Simulation summary

AlN (aluminum nitride), N monovacancy (V_N), charge -2, spin 1/2, about Cs symmetry, nucleus: Al with 3 N at 1.95 to 1.96 Å, 2.69 Å from the atom with the most spin, mean of 2 alike; r2SCAN on HSE06 geometries (remark: the isotropic part lacks core polarization); a_iso(²⁷Al) 278 MHz; axial hyperfine coupling constant b of ²⁷Al with A∥ = a + 2b 21.6 MHz
a-SiO2 (4.1 OH/nm²), reaction O-H* + HfCp2Cl2 → O-Hf(C5H5)Cl2* + CpH (HfCp2Cl2 = dichlorobis(cyclopentadienyl)hafnium) at a full inhibitor layer of acetic acid (bound by AcOH + OH* → C2H3O2* + H2O; 3.4 per nm²), less one molecule per cell,, surface cell area 1.45 nm²; rev-vdW-DF2//r2SCAN+rVV10 (remark: not checked against measurements; one patch of a glass that a learned potential made; the slab has a lower form); transition-state level, with the zero of energy at the separated reactants 0.92 eV; surface reaction barrier starting from the adsorbed state 1.80 eV; ΔETS = ETS(with inhibitor) − ETS(without inhibitor), best site on each surface 0.71 eV; ΔE_rxn (separated reactants → adsorbed products) -0.50 eV; overall reaction energy, separated reactants to separated products -0.12 eV
amorphous Si3N4 with 4.3 NH2 and 4.3 NH per nm², reaction N-H* + Hf(MeCp)2Me(OMe) → N-Hf(MeCp)2Me* + MeOH (Hf(MeCp)2Me(OMe) = methoxo(methyl)bis(methylcyclopentadienyl)hafnium) at a full inhibitor layer of butanal (bound by butanal → C4H8O*; 0.9 per nm²), 1.16 nm² cell; HSE06-D3(BJ)//r2SCAN+rVV10 (remark: not checked against measurements; its edge-sharing tetrahedra may be unusually reactive; one patch of a glass that a learned potential made; the slab has a lower form); transition-state level, with the zero of energy at the separated reactants -0.03 eV; surface reaction barrier starting from the adsorbed state 1.18 eV; ΔETS = ETS(with inhibitor) − ETS(without inhibitor), best site on each surface 0.21 eV; ΔE_rxn (separated reactants → adsorbed products) -0.67 eV; overall reaction energy, separated reactants to separated products -0.21 eV
a-TiO2 (4.1 OH/nm²), reaction Ru(tmm)(CO)3 → Ru(tmm)(CO)2* + CO (Ru(tmm)(CO)3 = tricarbonyl(trimethylenemethane)ruthenium) at a full inhibitor layer of butanethiol (bound by BuSH + OH* → C4H9S* + H2O; 2.7 per nm²), less one molecule per cell,, 10 Pa gas pressure, 1.46 nm² cell; transition-state theory on rev-vdW-DF2//r2SCAN+rVV10 (remark: not checked against measurements; from a constrained structure, not a true saddle; one patch of a glass that a learned potential made; with estimated vibrations); log₁₀ of the net reaction rate per surface site (s⁻¹) at 150 °C, side reactions ignored -16.7; log₁₀ of the net reaction rate per surface site (s⁻¹) at 250 °C, side reactions ignored -13.7; log₁₀ of the net reaction rate per surface site (s⁻¹) at 350 °C, side reactions ignored -11.6
bare Pt(111) surface, reaction [C5H14NSi]* + MoO2Cl2 → Cl* + [C5H14NSi]MoO2Cl* at a full inhibitor layer of (dimethylamino)trimethylsilane (bound by SiMe3(NMe2) → SiC5H14N* + ½ H2; 1.8 per nm²), surface cell area 1.67 nm²; optB88-vdW//r2SCAN+rVV10 (remark: not checked against measurements; the top may be a constrained point on the way into the layer); transition-state level, with the zero of energy at the separated reactants -0.27 eV
an isolated pair of neutral Rh and Te atoms, lowest electronic state found, classical scattering by the repulsive part of the potential, Te striking Rh at rest, by laboratory energy; scalar-relativistic r2SCAN (remark: not checked against measurements); Sn at 224 eV 589 eV Å²; Sn at 672 eV 1160 eV Å²; Sn at 2240 eV 2170 eV Å²; Sn at 6720 eV 3550 eV Å²
amorphous In-Ga-Zn oxide (In:Ga:Zn = 4:2:3), O atom (of a hydroxyl; neighbours Ga at 1.96 Å (which has 3 O), Zn at 1.99 Å (4 O), In at 2.30 Å (5 O); H at 1.035 Å; 1.04 Å from the defect) at an O vacancy holding two H (charge +2; as one H on metal and a hydroxyl; the missing O was bonded to 2 In and 2 Ga; nearest metals Ga at 1.8 Å, Ga at 2.2 Å, In at 2.4 Å, In at 2.5 Å and Zn at 3.5 Å); LAK ΔSCF on r2SCAN geometries (remark: a learned potential made the glass; without the cell's charged background, about 0.2 eV higher per unit of positive charge); O 1s chemical shift in binding energy, referenced to the average of all O sites in the defect-free film 2.01 eV
aqueous-phase Si–O bond cleavage by H2O in a Si(CH3)3-OSiH3 cluster model of low-k organosilicate glass, direct mechanism in pure water, no adduct, 3 extra explicit H2O; ωB97M-V/SMD//B3LYP-D4 (remark: this method missed its lab check; the change with temperature is unreliable); effective activation Gibbs energy at 80 °C (maximum rise above the lowest preceding minimum, reactants included) 157.7 kJ mol⁻¹; decadic logarithm of the Eyring–Polanyi rate per bond in s⁻¹ at 80 °C in neat water -10.5; effective activation Gibbs energy at 160 °C (maximum rise above the lowest preceding minimum, reactants included) 170.8 kJ mol⁻¹; decadic logarithm of the Eyring–Polanyi rate per bond in s⁻¹ at 160 °C in neat water -7.6
HCO on the (211) surface of rhodium; r2SCAN+rVV10//rev-vdW-DF2 (remark: the same calculation in rev-vdW-DF2 missed its lab check; the slab's lower magnetic state isn't used); E_f [CH4(g)/H2O(g)/H2(g) reference] 0.96 eV
gas-phase reaction WF6 + SiH(OSiH3)3 → WHF5 + SiF(OSiH3)3, second reactant: a molecular model of a hydride; surface modeled: silica; PBE0-D3(BJ)//ωB97X-D3(BJ) (remark: not checked against measurements); molar reaction enthalpy ΔrH at T = 298 K 18.0 kJ mol⁻¹
tetragonal PbTiO3 [P4mm], As substitutional on O (As_O), Wyckoff 1b site, 1-fold coordinated by Ti, mean neighbour distance 1.76 Å; r2SCAN with HSE06 band edges (remark: the host's gap is unsure; this method missed its lab check); (3+/+) transition level above the valence band 1.45 eV; (3+/+) transition level below the conduction band 1.60 eV
*CH3CHCH → *CH3CCH + *H on the Co/Si-terminated CoSi2(110) facet; optB88-vdW//rev-vdW-DF2 (remark: the same calculation in rev-vdW-DF2 missed its lab check); activation barrier relative to the adsorbed reactant 0.85 eV
InN (indium nitride), O substitutional on N (O_N), μi = μi(pure element) for every species; HSE (remark: an unsure finite-size correction; not checked against measurements); formation energy for EF in the middle of the band gap -3.83 eV; ground-state defect charge for EF − EV = Eg/2 1 e; formation energy at the VBM for charge state +1 -4.17 eV
gas-phase reaction SiMe3(NC4H8) → SiMe2(NC4H8) + Me, NC4H8: pyrrolidino; a collision-limit estimate on PBE0-D3(BJ) (remark: not checked against measurements); log10 of the upper-bound first-order rate constant (s⁻¹) in the high-pressure limit at 200 °C -21.6; log10 of the upper-bound first-order rate constant (s⁻¹) in the high-pressure limit at 300 °C -14.6; log10 of the upper-bound first-order rate constant (s⁻¹) in the high-pressure limit at 400 °C -9.7
gas-phase dissociation Ir(allyl)2⁻ → Ir(allyl) + allyl⁻; ωB97M-V//ωB97X-D3(BJ) (remark: not checked against measurements); dissociation energy (T = 0 K) 4.49 eV
TaCl5 adsorbed on TiN(111), with a full layer of O in the places of the next N, coverage 1.08 per nm², intact; r2SCAN+rVV10 (remark: an idealized termination); Bader charge on the adsorbate (net, positive for electron loss) 0.01 e; work function change upon adsorption -0.20 eV
amorphous oxide with a metal composition of In:Ga:Zn = 1:2:1, In atom (bonded to 5 O; 3.70 Å from the defect) at an O vacancy holding one H (charge +1; as H on metal; the missing O was bonded to 1 In, 2 Ga and 1 Zn; nearest metals Ga at 1.8 Å, Ga at 2.1 Å, In at 2.2 Å, Zn at 2.4 Å and Zn at 3.6 Å); LAK on r2SCAN geometries (remark: such values missed their lab check, which had only other elements; a learned potential made the glass); ¹¹⁵In quadrupolar coupling constant C_Q 238 MHz
NaCl-type MgO with 2 Be substituted for Mg per 16 formula units, coherent (001) epilayer on VN, single SQS cell with P1 symmetry; HSE06 on r2SCAN+rVV10 geometries (remark: not checked against measurements); calculated E_gap 6.7 eV
cristobalite-like GeSe2 [I-42d], As substitutional on Se (As_Se); DD-RSH-CAM; nearest-neighbour As–Ge distance, charge state +1 2.49 Å; As displacement from the ideal lattice site, charge state +1 0.72 Å; nearest-neighbour As–Ge distance, charge state 0 2.43 Å; As displacement from the ideal lattice site, charge state 0 0.24 Å; nearest-neighbour As–Ge distance, charge state -1 2.34 Å; As displacement from the ideal lattice site, charge state -1 0.20 Å
gaseous ZnH(OtBu), name: (tert-butoxo)hydridozinc; CCSD(T)//ωB97X-D3(BJ) (remark: not checked against measurements; the ion is at best metastable); adiabatic electron affinity (AEA) -0.12 eV; first VDE of the corresponding monoanion 0.99 eV
AlF overlayer on Mo(321), supercell area of 1.11 nm²; optB88-vdW//rev-vdW-DF2 (remark: not checked against measurements; lies above a mixture of thinner and denser layers in rev-vdW-DF2); average adsorption energy per adsorbate at a coverage of 3.6 nm⁻² (negative if bound) -3.04 eV; average adsorption energy per adsorbate at a coverage of 7.2 nm⁻² (negative if bound) -2.96 eV; average adsorption energy per adsorbate at a coverage of 9.0 nm⁻² (negative if bound) -3.00 eV; average adsorption energy per adsorbate at a coverage of 11.7 nm⁻² (negative if bound) -2.92 eV
4H-SiC (P63mc) with As on 1.56% of the Si sites (7.6×10²⁰ cm⁻³), periodic array of neutral dopants, site beside 4 C (quasi-cubic), at the undoped r2SCAN lattice, site symmetry 3m, no spin-orbit coupling; LAK on r2SCAN geometries (remark: not checked against measurements; another form is close in energy, and other methods may prefer it); rigid-band Fermi level above the CBM of the pristine host at the same electron density 0.284 eV; D(EF) for rigid bands of the pure host at matched electron density 5.8e+21 per eV per cm³
isolated Ca⁰–Zr⁰ atom pair, state: lowest found, ratio: interaction energy / unscreened nuclear repulsion energy; scalar-relativistic r2SCAN (remark: not checked against measurements; r2SCAN's free Zr atom has a configuration that isn't the lowest in CCSD(T)); screening function at an interatomic distance of 1 Å 0.0113; screening function at an interatomic distance of 1.1 Å 0.00822; screening function at an interatomic distance of 1.2 Å 0.00593; screening function at an interatomic distance of 1.3 Å 0.00429; screening function at an interatomic distance of 1.4 Å 0.00308; screening function at an interatomic distance of 1.5 Å 0.00218
gaseous Si(OMe)3(OAc), name: (acetato)trimethoxysilane; binary-encounter-Bethe (BEB) theory on Hartree-Fock orbitals with an ωB97M-V threshold (remark: not checked against measurements); total EI cross section (12 eV) 0.136 Å²; total EI cross section (15 eV) 1.18 Å²; total EI cross section (20 eV) 4.78 Å²; total EI cross section (30 eV) 11.7 Å²; total EI cross section (50 eV) 18.5 Å²; total EI cross section (70 eV) 20.7 Å²